{"compound": "Cu", "space_group": "Fm-3m", "system": "cleavage through a sheet of Sn on Cu sites in the (111) plane, 2.01 Sn per nm² or 1 per 9 primitive cells of the plane, neutral cell, cut between atomic planes 2.06 Å apart", "method": "r2SCAN+rVV10 on r2SCAN geometries", "remark": "not checked against measurements", "change in unrelaxed cleavage energy per Sn atom with respect to the pristine crystal [eV]": -1.13, "maximum traction under rigid separation (estimated at the r2SCAN peak-traction opening) [GPa]": 21.8, "estimated change in peak cohesive stress (σ_max − σ_max,pure)/σ_max,pure at the r2SCAN peak-traction opening [%]": -9.4}